Ru (space group P63/mmc, No. 194), (0001) cleavage through a layer of substitutional As on Ru sites, 3.95 As atoms/nm² (1 per 4 primitive surface cells), charge-neutral supercell, cleaved between atomic layers 2.13 Å apart by RPBE on rescaled r²SCAN geometries (remark: not checked against measurements; may be of another magnetic state) -> change in the rigid work of separation per As atom (from the pure crystal's) -1.91 eV, peak traction (in rigid separation, estimated at r2SCAN's peak opening) 27.7 GPa, relative change in the peak traction (from the pure crystal's, estimated at r2SCAN's peak opening) -20.7 %
Si (space group Fd-3m, No. 227), (111) cleavage through a layer of substitutional As on Si sites, Γ_As = 7.8 nm⁻² (1 per primitive 2D cell), cell charge q = 0, cleaved between atomic planes spaced by 2.36 Å by r²SCAN+rVV10 on r²SCAN geometries (remark: not checked against measurements; the guests' form in the crystal is probably only metastable) -> change in the rigid work of separation per As atom (from the pure crystal's) -2.00 eV, peak traction (in rigid separation, estimated at r2SCAN's peak opening) 8.27 GPa, relative change in the peak traction (from the pure crystal's, estimated at r2SCAN's peak opening) -63.6 %